Simulation summary

oxygen vacancy in low-density amorphous InGaZnO<sub>4</sub> (5.24 g/cm³), 168-atom sample no. 4 | r2SCAN + transition-state theory (remark: a learned potential made the glass; not checked against measurements) | log10(D [cm²/s]) (q = +2, T = 100 °C): -23.5 | log10(D [cm²/s]) (q = +2, T = 200 °C): -19.2 | log10(D [cm²/s]) (q = +2, T = 300 °C): -16.4 | log10(D [cm²/s]) (q = +2, T = 400 °C): -14.5
baddeleyite-type hafnium(IV) oxide, oxygen-site vacancy (VO), charge +1, spin 1/2, on the O site with 3 Hf at a mean 2.08 Å, about C1 symmetry, nucleus: Hf with 6 O at 2.03 to 2.22 Å, 3.44 Å from the atom with the most spin | r2SCAN on HSE06 geometries | site spin magnetisation (Voronoi-cell integration): 0.184 electrons
the reaction Ru(C2H5)* → Ru(CH3CH)* + H* on Ru(10-15) | RPBE//rev-vdW-DF2 | forward barrier E<sub>a</sub>,fwd, referenced to the adsorbed reactant: 0.35 eV
a-SiO<sub>2</sub> with OH coverage of 4.1 nm⁻², Si atom (in C2H6Si; bonded to 2 C, and to 2 O of the surface) of the adsorbed product of the step O-H* + O-SiMe2(NMe2)* → (O)2SiMe2* + HNMe2 (earlier: SiMe2(NMe2)2 binds at O-H and loses NMe2 as HNMe2), coverage 0.69 per nm² | HSE06 ΔSCF on r2SCAN+rVV10 geometries (remark: not checked against measurements; one small patch, and a learned potential made the glass; the surface is metastable, as it has a lower form; the product may have lower forms) | change in Si 2p3/2 binding energy from that of Si bonded to 2 N and 2 C in bis(dimethylamino)dimethylsilane (BDMADMS) vapour: 1.73 eV
reaction Rh(EtCp)(CO)2* → Rh(cyclo[C(CHCH3)CHCHCHCH])(CO)2* + H* on Rh(111) | harmonic transition-state theory on rev-vdW-DF2 (remark: this method missed its lab check on barriers; a ligand is bound by another atom than usual; it probably has a faster way to split) | log10 k<sub>b</sub> (s⁻¹ per site, unit coverages) at 300 °C: 2.3
amorphous Si<sub>3</sub>N<sub>4</sub> with 4.3 NH<sub>2</sub> and 4.3 NH per 100 Å² of surface, Mo(CO)6 adsorbed on a full inhibitor layer of butanoic acid (bound by nPrCOOH + NH2* → C4H7O2* + NH3; 4.3 per nm²), 1.16 nm² cell | rev-vdW-DF2//r2SCAN+rVV10 (remark: not checked against measurements; one patch of a glass that a learned potential made; the slab has a lower form) | adsorption energy for molecular (undissociated) adsorption, negative if favourable: -0.39 eV
bare molybdenum(110), reaction Si(OH)(OtBu)3 → Si(OtBu)3* + OH* (Si(OH)(OtBu)3 = tris(tert-butoxy)(hydroxy)silane), 1.12 nm² cell | r2SCAN+rVV10 (remark: not checked against measurements) | reaction energy from the separated reactants to the adsorbed products, with the surface annealed: -2.72 eV
monoclinic zirconium(IV) oxide, nitrogen interstitial (N<sub>i</sub>) | r2SCAN with HSE06 band edges (remark: a lower state may be missing; the guest may have taken a host atom's site; the host's gap may be too narrow) | (-3/-1) level relative to the valence band maximum: 3.62 eV | (-3/-1) level's depth below the conduction band minimum: 1.59 eV
Si(110) with hydrogen termination, reaction Ga(CH3)3(g) + H* → Ga(CH3)2* + CH4(g) (exchange with a surface group; the two bonds swap partners) at a surface Si atom, 1.25 nm² cell | transition-state theory on rev-vdW-DF2//r2SCAN+rVV10 (remark: not checked against measurements) | log10 of the pseudo-first-order rate constant (s⁻¹) for reaction of a free site with the gas at 1 Torr and 400 °C: -6.3 | log10 of the pseudo-first-order rate constant (s⁻¹) for reaction of a free site with the gas at 1 Torr and 600 °C: -4.8 | log10 of the pseudo-first-order rate constant (s⁻¹) for reaction of a free site with the gas at 1 Torr and 800 °C: -3.7 | log10 of the pseudo-first-order rate constant (s⁻¹) for reaction of a free site with the gas at 1 Torr and 1000 °C: -3.0 | log10 of the rate constant (s⁻¹) for reaction from the adsorbed state at 400 °C: 2.9 | log10 of the rate constant (s⁻¹) for reaction from the adsorbed state at 600 °C: 4.9
the gas-phase dissociative ionization e⁻ + Ni(CO)(PH3) → Ni(CO)⁺ + PH3 + 2 e⁻ | ωB97M-V//ωB97X-D3(BJ) (remark: not checked against measurements; unsure, as CCSD(T) disagrees; the double hybrid and the other functionals disagree) | minimum energy thermochemically required for the reaction at 0 K: 8.53 eV